Calculated properties

compound	space group	system	theory	remark	result	lab value
TaNbC2	P63/mmc	-	DFT (r2SCAN)	-	atomic volume 11.2 Å³/atom	-
Al17Li17As4Se8S20	P-42m	-	DFT (r2SCAN)	-	formation enthalpy -1.29 eV per atom	-
Rh2SiSb(102) slab	P21/m	-	DFT-PBEsol	-	specific surface energy 1.49 J m⁻²	-
AlInN2	I-42d	Zr_Al defect	the study of a defect (r2SCAN+rVV10, against HSE06's band edges)	-	defect formation enthalpy at mid-gap E_F under the growth conditions most favourable to the defect 0.11 eV	-
dirhodium trioxide	Ia-3	-	DFT (r2SCAN)	-	calculated density 7.73 g cm⁻³; energy above the lowest-energy combination of other phases 139 meV per atom; cohesion energy 4.64 eV per atom	Rh2O3 (phase not stated): density 8.2 g/cm³ (hexagonal)
HfTmN2	R-3m	neutral V_N defect	DFT-PBEsol	4f moments left out	M_tot(with vacancy) − M_tot(pristine) 0.00 μB	-
MoRe7Al4	P4mm	-	DFT (r2SCAN)	-	shear modulus 137 GPa; modulus of elasticity in tension 351 GPa	-
Li3Ta5V3Fe3Co5Si8	R3m	(0001) surface, no spin	DFT (r2SCAN)	may be polar	specific surface energy 2.10 J m⁻²	-
Ga4Sc2O9	P-3c1	-	hybrid DFT (HSE06)	-	calculated bandgap energy 4.54 eV	-
AlRuLu2(311) slab	Fm-3m	-	DFT (r2SCAN)	-	specific surface energy 1.47 J m⁻²	-
Au2Ag3Cu(20-1) slab	C2/m	-	DFT (r2SCAN)	-	specific surface energy 1.08 J m⁻²	-
Al2NiGeO6	P-3m1	-	r2SCAN+U	-	calculated bandgap energy 2.07 eV	-
GaInNa2Te4	I-42m	-	r2SCAN+rVV10	-	atomic volume 29.6 Å³/atom	-
Hf2Pb3O10	Pbcn	-	DFT (r2SCAN)	-	magnetic moment per atom 0.00 μ_B/atom	-
Be2ZnHgTe4(110) slab	I-4	-	DFT (r2SCAN)	-	specific surface energy 0.31 J m⁻²	-
Be5Hg2Mg3F20	I41/amd	-	DFT (r2SCAN)	-	calculated density 4.56 g cm⁻³; energy above the lowest-energy combination of other phases 68 meV per atom; cohesion energy 4.58 eV per atom	-
Sr2ZrTiN4	P4mm	-	DFT (r2SCAN)	-	shear modulus 52 GPa; modulus of elasticity in tension 137 GPa	-
HfMgAc2Te6	P21/c	-	r2SCAN+rVV10	-	shear modulus 29 GPa; modulus of elasticity in tension 75 GPa	-
NbCu3Sr2O6	P63/mcm	-	DFT (r2SCAN)	-	calculated density 4.80 g cm⁻³; energy above the lowest-energy combination of other phases 57 meV per atom; cohesion energy 5.35 eV per atom	-
CaAs2O6	P-31m	-	r2SCAN+rVV10	-	calculated density 4.64 g cm⁻³; energy above the lowest-energy combination of other phases -84 meV per atom; cohesion energy 4.83 eV per atom	-
zircon-type yttrium orthoarsenate	I41/amd	-	derived from a search for surface states (r2SCAN)	-	bulk bandgap retention at the surface with a semilocal functional 92 %	-
Fe6GaGe	Fm-3m	-	DFT (r2SCAN)	-	formation enthalpy -0.10 eV per atom	-
VW3C4	P63/mmc	dilute Cu solute	DFT-PBEsol	-	solution energy of Cu relative to its pure element 2.36 eV; enthalpy of dissolution per Cu atom at saturation 2.36 eV; lattice volume change per dissolved copper atom 0.7 Å^3; ΔH_sol(saturation) − ΔH_sol(elemental reference) 0.00 eV	-
WSi2N4	R3m	-	r2SCAN+rVV10	-	calculated density 6.82 g cm⁻³; energy above the lowest-energy combination of other phases 29 meV per atom; cohesion energy 6.45 eV per atom	-